First-principles data

Calculations on a Si atom (bonded to 4 C at 1.88 to 1.90 Å; 4.2 Å from the defect's centre; 6.8 Å into the 4H-SiC from the other interface) at interstitial H (charge +1; 7.3 Å into the 4H-SiC from the interface) in a stack of model of the nitrided SiO2–4H-SiC(11-20) interface with PBEsol ΔSCF on HSE06 geometries (remark: atoms' shifts narrowly missed their lab check; one small model of the interface; the frozen core made Si's shifts 12% too large in test molecules) yield a core-level Si 2p binding-energy shift (relative to the same atom without the defect) of 0.34 eV, an initial-state part of the Si 2p shift (relative to the same atom without the defect) of 0.35 eV and a final-state (screening) part of the Si 2p shift (relative to the same atom without the defect) of -0.01 eV.